* pristine W(110), reaction SiH3(NiPr2) → SiH3* + NiPr2* (SiH3(NiPr2) = (diisopropylamino)silane) at a full inhibitor layer of butanethiol (bound by BuSH → C4H9S* + ½ H2; 6.1 per nm²), less one molecule per cell,, surface cell area 1.48 nm², p = 10 Pa: transition-state theory on optB88-vdW//r²SCAN+rVV10 (remark: not checked against measurements; from a constrained structure, not a true saddle; the final products' energy is unknown; the reference layer relaxed to a lower form; with estimated vibrations) common logarithm of the net per-site reaction rate in s⁻¹ at 150 °C, competition from other reactions ignored -47.5, common logarithm of the net per-site reaction rate in s⁻¹ at 250 °C, competition from other reactions ignored -38.7, common logarithm of the net per-site reaction rate in s⁻¹ at 350 °C, competition from other reactions ignored -32.8
* pristine Cu(111), reaction SiH(NMe2)3 → Si(NMe2)3* + H* (SiH(NMe2)3 = tris(dimethylamino)silane) at a full inhibitor layer of butanethiol (bound by BuSH → C4H9S* + ½ H2; 6.1 per nm²), less one molecule per cell,, surface cell area 1.48 nm², p = 10 Pa: transition-state theory on r²SCAN+rVV10 (remark: not checked against measurements; a surface atom is drawn up, over an unknown barrier; from a constrained structure, not a true saddle; the final products' energy is unknown; with estimated vibrations) common logarithm of the net per-site reaction rate in s⁻¹ at 150 °C, competition from other reactions ignored -36.4, common logarithm of the net per-site reaction rate in s⁻¹ at 250 °C, competition from other reactions ignored -29.9, common logarithm of the net per-site reaction rate in s⁻¹ at 350 °C, competition from other reactions ignored -25.4
* amorphous SiO2 surface with an OH density of 4.1 nm⁻², reaction O-H* + CCTBA → O-Co2(CO)6(C6H10·H)* (CCTBA = dicobalt hexacarbonyl tert-butylacetylene) at a full inhibitor layer of (dimethylamino)trimethylsilane (bound by SiMe3(NMe2) + H* → SiC3H9* + C2H7N; 2.8 per nm²), surface cell area 1.45 nm², p = 10 Pa: transition-state theory on optB88-vdW//r²SCAN+rVV10 (remark: not checked against measurements; a structure isn't fully relaxed; from a constrained structure, not a true saddle; one patch of a glass that a learned potential made; other bonds change too; the final products' energy is unknown; the slab has a lower form; with estimated vibrations) common logarithm of the net per-site reaction rate in s⁻¹ at 150 °C, competition from other reactions ignored -43.5, common logarithm of the net per-site reaction rate in s⁻¹ at 250 °C, competition from other reactions ignored -35.8, common logarithm of the net per-site reaction rate in s⁻¹ at 350 °C, competition from other reactions ignored -30.6
* clean TiN(100) surface, reaction Mo(cht)(CO)3 → C10H7MoO3* + H* (by C-H scission, on the surface's metal atoms; Mo(cht)(CO)3 = tricarbonyl(cycloheptatriene)molybdenum) at a full inhibitor layer of 3-hexyne (bound by hexyne → C6H9* + ½ H2; 2.8 per nm²), less one molecule per cell,, surface cell area 1.78 nm², p = 10 Pa: transition-state theory on optB88-vdW//r²SCAN+rVV10 (remark: not checked against measurements; assumes that the H is carried off; from a constrained structure, not a true saddle; its electronic state is in doubt; other bonds change too; with estimated vibrations) common logarithm of the net per-site reaction rate in s⁻¹ at 150 °C, competition from other reactions ignored -6.6, common logarithm of the net per-site reaction rate in s⁻¹ at 250 °C, competition from other reactions ignored -5.8, common logarithm of the net per-site reaction rate in s⁻¹ at 350 °C, competition from other reactions ignored -5.4
* pristine Ru(0001), reaction Hf(NMe2)4 → Hf(NMe2)3* + NMe2* (Hf(NMe2)4 = tetrakis(dimethylamido)hafnium) at a full inhibitor layer of 1-octanethiol (bound by OctSH → C8H17S* + ½ H2; 5.7 per nm²), surface cell area 1.57 nm², p = 10 Pa: transition-state theory on rev-vdW-DF2//r²SCAN+rVV10 (remark: not checked against measurements; from a constrained structure, not a true saddle; the final products' energy is unknown; with estimated vibrations) common logarithm of the net per-site reaction rate in s⁻¹ at 150 °C, competition from other reactions ignored -126.1, common logarithm of the net per-site reaction rate in s⁻¹ at 250 °C, competition from other reactions ignored -103.3, common logarithm of the net per-site reaction rate in s⁻¹ at 350 °C, competition from other reactions ignored -87.7
* bare noncrystalline HfO2, reaction [C6H5N]H* + Hf(NMe2)4 → [C6H5N]Hf(NMe2)3* + HNMe2 (Hf(NMe2)4 = tetrakis(dimethylamido)hafnium) at a full inhibitor layer of aniline (bound by aniline → C6H6N* + H*; 1.7 per nm²), surface cell area 1.19 nm², p = 10 Pa: transition-state theory on r²SCAN+rVV10 (remark: not checked against measurements; one patch of a glass that a learned potential made; with estimated vibrations) common logarithm of the net per-site reaction rate in s⁻¹ at 150 °C, competition from other reactions ignored -11.0, common logarithm of the net per-site reaction rate in s⁻¹ at 250 °C, competition from other reactions ignored -8.9, common logarithm of the net per-site reaction rate in s⁻¹ at 350 °C, competition from other reactions ignored -8.4
* amorphous Si3N4, surface groups: 4.3 NH2/nm² + 4.3 NH/nm², reaction N-H* + Ru(EtCp)(NC4H4) → N-Ru(NC4H4)* + EtCpH (Ru(EtCp)(NC4H4) = (ethylcyclopentadienyl)(pyrrolyl)ruthenium), surface cell area 1.16 nm², p = 10 Pa: transition-state theory on ωB97M-V//r²SCAN+rVV10 (remark: r2SCAN+rVV10 missed its lab check on sticking probabilities; a structure isn't fully relaxed; its edge-sharing tetrahedra may be unusually reactive; one patch of a glass that a learned potential made; the product can fall back, so it assumes a further step that takes 1 s; the slab has a lower form) common logarithm of the net per-site reaction rate in s⁻¹ at 250 °C, competition from other reactions ignored -23.9, common logarithm of the net per-site reaction rate in s⁻¹ at 350 °C, competition from other reactions ignored -19.5, common logarithm of the net per-site reaction rate in s⁻¹ at 450 °C, competition from other reactions ignored -16.2